Relaxed structures from a DFT study of SiF adsorbed on Ir(100)

They can include metastable forms and reference structures, such as a clean host or a free molecule. Learned potentials proposed many of the starting structures, and made any amorphous part.

A slab (FIr80Si), relaxed in rev-vdW-DF2 with the first 48 atoms held:
82
Lattice="10.9144 0 0 0 10.9144 0 0 0 25" pbc="T T F"
Ir 0 0 6
Ir 2.729 0 6
Ir 5.457 0 6
Ir 8.186 0 6
Ir 0 2.729 6
Ir 2.729 2.729 6
Ir 5.457 2.729 6
Ir 8.186 2.729 6
Ir 0 5.457 6
Ir 2.729 5.457 6
Ir 5.457 5.457 6
Ir 8.186 5.457 6
Ir 0 8.186 6
Ir 2.729 8.186 6
Ir 5.457 8.186 6
Ir 8.186 8.186 6
Ir 1.364 1.364 7.929
Ir 4.093 1.364 7.929
Ir 6.822 1.364 7.929
Ir 9.55 1.364 7.929
Ir 1.364 4.093 7.929
Ir 4.093 4.093 7.929
Ir 6.822 4.093 7.929
Ir 9.55 4.093 7.929
Ir 1.364 6.822 7.929
Ir 4.093 6.822 7.929
Ir 6.822 6.822 7.929
Ir 9.55 6.822 7.929
Ir 1.364 9.55 7.929
Ir 4.093 9.55 7.929
Ir 6.822 9.55 7.929
Ir 9.55 9.55 7.929
Ir 0 0 9.859
Ir 2.729 0 9.859
Ir 5.457 0 9.859
Ir 8.186 0 9.859
Ir 0 2.729 9.859
Ir 2.729 2.729 9.859
Ir 5.457 2.729 9.859
Ir 8.186 2.729 9.859
Ir 0 5.457 9.859
Ir 2.729 5.457 9.859
Ir 5.457 5.457 9.859
Ir 8.186 5.457 9.859
Ir 0 8.186 9.859
Ir 2.729 8.186 9.859
Ir 5.457 8.186 9.859
Ir 8.186 8.186 9.859
Ir 1.364 1.364 11.814
Ir 4.096 1.364 11.821
Ir 6.822 1.364 11.821
Ir 9.547 1.364 11.821
Ir 1.364 4.096 11.821
Ir 4.085 4.085 11.809
Ir 6.822 4.094 11.826
Ir 9.558 4.085 11.809
Ir 1.364 6.822 11.821
Ir 4.094 6.822 11.826
Ir 6.822 6.822 11.816
Ir 9.549 6.822 11.826
Ir 1.364 9.547 11.821
Ir 6.822 9.549 11.826
Ir 4.085 9.558 11.809
Ir 9.558 9.558 11.809
Ir 0.001 0.001 13.639
Ir 2.727 0.001 13.639
Ir 5.453 0.006 13.641
Ir 8.19 0.006 13.641
Ir 0.001 2.727 13.639
Ir 2.727 2.727 13.639
Ir 5.453 2.723 13.641
Ir 8.19 2.723 13.641
Ir 0.006 5.453 13.641
Ir 2.723 5.453 13.641
Ir 0.006 8.19 13.641
Ir 2.723 8.19 13.641
Ir 5.443 5.443 13.682
Ir 8.2 5.443 13.682
Ir 5.443 8.2 13.682
Ir 8.2 8.2 13.682
Si 6.822 6.822 15.13
F 6.821 6.822 16.729

A slab (FIr80Si), relaxed in rev-vdW-DF2 with the first 48 atoms held:
82
Lattice="10.9144 0 0 0 10.9144 0 0 0 25" pbc="T T F"
Ir 0 0 6
Ir 2.729 0 6
Ir 5.457 0 6
Ir 8.186 0 6
Ir 0 2.729 6
Ir 2.729 2.729 6
Ir 5.457 2.729 6
Ir 8.186 2.729 6
Ir 0 5.457 6
Ir 2.729 5.457 6
Ir 5.457 5.457 6
Ir 8.186 5.457 6
Ir 0 8.186 6
Ir 2.729 8.186 6
Ir 5.457 8.186 6
Ir 8.186 8.186 6
Ir 1.364 1.364 7.929
Ir 4.093 1.364 7.929
Ir 6.822 1.364 7.929
Ir 9.55 1.364 7.929
Ir 1.364 4.093 7.929
Ir 4.093 4.093 7.929
Ir 6.822 4.093 7.929
Ir 9.55 4.093 7.929
Ir 1.364 6.822 7.929
Ir 4.093 6.822 7.929
Ir 6.822 6.822 7.929
Ir 9.55 6.822 7.929
Ir 1.364 9.55 7.929
Ir 4.093 9.55 7.929
Ir 6.822 9.55 7.929
Ir 9.55 9.55 7.929
Ir 0 0 9.859
Ir 2.729 0 9.859
Ir 5.457 0 9.859
Ir 8.186 0 9.859
Ir 0 2.729 9.859
Ir 2.729 2.729 9.859
Ir 5.457 2.729 9.859
Ir 8.186 2.729 9.859
Ir 0 5.457 9.859
Ir 2.729 5.457 9.859
Ir 5.457 5.457 9.859
Ir 8.186 5.457 9.859
Ir 0 8.186 9.859
Ir 2.729 8.186 9.859
Ir 5.457 8.186 9.859
Ir 8.186 8.186 9.859
Ir 1.364 1.362 11.821
Ir 4.085 1.373 11.809
Ir 6.822 1.363 11.826
Ir 9.558 1.372 11.809
Ir 1.364 4.093 11.815
Ir 4.095 4.093 11.821
Ir 6.822 4.093 11.821
Ir 9.548 4.093 11.821
Ir 1.364 6.824 11.821
Ir 4.085 6.813 11.809
Ir 6.822 6.822 11.826
Ir 9.558 6.814 11.81
Ir 1.364 9.55 11.821
Ir 4.094 9.55 11.826
Ir 6.822 9.55 11.816
Ir 9.549 9.55 11.826
Ir 0.006 0.004 13.641
Ir 2.723 0.004 13.641
Ir 0.001 2.73 13.639
Ir 2.728 2.729 13.639
Ir 5.453 2.734 13.641
Ir 8.19 2.734 13.641
Ir 0.001 5.456 13.639
Ir 2.728 5.456 13.639
Ir 5.453 5.451 13.641
Ir 8.19 5.451 13.641
Ir 0.006 8.182 13.641
Ir 2.723 8.182 13.641
Ir 5.443 0.014 13.682
Ir 8.201 0.014 13.682
Ir 5.443 8.171 13.682
Ir 8.2 8.171 13.682
Si 6.821 9.551 15.13
F 6.819 9.552 16.729
